Computed values

When a (1 0 0)-oriented surface of Sc$_2$BiSbO$_8$ (Cmmm, No. 65) (10.0 Å slab) is calculated with r2SCAN, the calculated band gap is 0.00 eV.

When LaYN$_2$ (P4/mmm, No. 123) is calculated with MS-B86bl, the calculated band gap is 0.00 eV.

When YZrPSe (R3m, No. 160) is calculated with mBEEF, the calculated band gap is 0.00 eV.

When MgCdZn$_2$Te$_4$ (Fmm2, No. 42) is calculated with HSE06, the calculated band gap is 2.15 eV.

We ran HSE06 on a (1 1 0)-oriented surface of LaRu$_2$AlO$_6$ (Pmn2$_1$, No. 31) (8.9 Å slab) (remark: doubtful: the cell may not be fully relaxed) and found that its calculated band gap is 0.60 eV.

When the (100) surface of BeZn2SSe2 (Imm2) (3.8 Å film) is calculated with sX-LDA, the calculated band gap is 3.53 eV.

We ran revPBE0 on Hg$_2$Zn$_3$Se$_2$S$_2$Te (Pm, No. 6) and found that its calculated band gap is 1.36 eV.

We ran PBEsol on a slab model of the (110) surface of Tl$_5$BiTe$_4$ (slab thickness of about 9 Å, indexed in the ordered cell, Tl atoms nearest the surface replaced with In) and found that its calculated band gap is 0.64 eV.

When a (0 0 1)-oriented surface of CsBH$_4$ (cesium borohydride) (F$\bar{4}$3m, No. 216) (3.6 Å slab) is calculated with HSE06, the calculated band gap is 6.27 eV.

When a (1 1 0)-oriented surface of HfTiMoCo (F$\bar{4}$3m, No. 216) (4.4 Å slab) is calculated with PBEsol, the calculated band gap is 0.00 eV.

When a (0001)-oriented surface of CsMo$_3$S$_3$ (P6$_3$/m, No. 176) (8.8 Å slab) is calculated with HISS+SOC (remark: doubtful: the gap is so narrow that the bands may be crossed or inverted), the calculated band gap is 0.14 eV.

We ran r2SCAN on a (0 1 0)-oriented surface of CaLaAgTe$_3$ (P2$_1$/m, No. 11) (10.8 Å slab) and found that its calculated band gap is 1.12 eV.

We ran HSE06 on a (0001)-oriented surface of Sc$_4$Ir$_3$ (R$\bar{3}$m, No. 166) (7.3 Å slab) and found that its calculated band gap is 0.00 eV.

We ran HSE06 on Pd$_4$Cu$_5$ (I4/mmm, No. 139) and found that its calculated band gap is 0.00 eV.

We ran HSE12s on a (11$\bar{2}$0)-oriented surface of Mg$_4$Ag$_3$Ge (R$\bar{3}$m, No. 166) (11.6 Å slab) and found that its calculated band gap is 0.00 eV.

When a (1 1 0)-oriented surface of Ra$_2$Si (Fm$\bar{3}$m, No. 225) (11.4 Å slab) is calculated with HSE12s (remark: doubtful: the gap is so narrow that the bands may be crossed or inverted), the calculated band gap is 0.08 eV.

We ran HSE06 on a (10$\bar{1}$0)-oriented surface of Na$_6$OTe$_2$ (P$\bar{3}$m1, No. 164) (17.6 Å slab) and found that its calculated band gap is 1.99 eV.

We ran HSE06 on In$_8$Bi$_4$SeS$_3$ (C222, No. 21) and found that its calculated band gap is 0.00 eV.

We ran rSCAN on a (0 0 1)-oriented surface of LaAs$_2$ (lanthanum diarsenide) (P2$_1$/c, No. 14) (20.3 Å slab) and found that its calculated band gap is 0.34 eV.

We ran HSE06 on TaIrO$_4$ (C2/m, No. 12) and found that its calculated band gap is 2.83 eV.

We ran HSE06 on MgZn$_3$STe$_3$ (Amm2, No. 38) and found that its calculated band gap is 1.40 eV.

When a (0 0 1)-oriented surface of BaIrIn$_2$ (Cmcm, No. 63) (16.1 Å slab) is calculated with r²SCAN+SOC, the calculated band gap is 0.00 eV.

When a (0 0 1)-oriented surface of CaWF$_6$ (Fm$\bar{3}$m, No. 225) (12.6 Å slab) is calculated with PBEsol, the calculated band gap is 0.00 eV.

When a (1 1 0)-oriented surface of RuPd$_5$GeSi$_2$ (Amm2, No. 38) (3.5 Å slab) is calculated with HSE06, the calculated band gap is 0.00 eV.

We ran HSEsol on a (0 0 1)-oriented surface of WCo$_8$ (I4/mmm, No. 139) (7.0 Å slab) and found that its calculated band gap is 0.00 eV.

We ran HISS on the (100) surface of Ga3Al2P5 (Imm2) (3.9 Å film) and found that its calculated band gap is 3.09 eV.

We ran r2SCAN on InHBr (C2/m, No. 12) and found that its calculated band gap is 2.42 eV.

When CaRhSb$_2$ (P4/nmm, No. 129) is calculated with HSE06, the calculated band gap is 0.00 eV.

We ran PBEsol on a (1 0 0)-oriented surface of Mo$_3$Al$_8$ (C2/m, No. 12) (4.5 Å slab) and found that its calculated band gap is 0.00 eV.

When the (11-20) surface of Ga4NP3 (P3m1) (5.5 Å film) is calculated with r2SCAN, the calculated band gap is 1.47 eV.

When the (100) surface of Sr2SnSb2 (P4/mbm) (8.2 Å film) is calculated with HSE06, the calculated band gap is 0.00 eV.

We ran PBEsol+DMFT on SrNiGe$_2$ (Cmcm, No. 63) and found that its calculated band gap is 0.00 eV.